Computed values

Compound	System	Method	Remark	Adsorption energy for molecular (undissociated) adsorption, negative if favorable [eV]
bare W(110)	HfI4 adsorbed on a full inhibitor layer of ethanol (bound by EtOH → C2H5O* + ½ H2; 6.7 per nm²), 1.48 nm² cell	rev-vdW-DF2//r2SCAN+rVV10	not checked against measurements	-0.54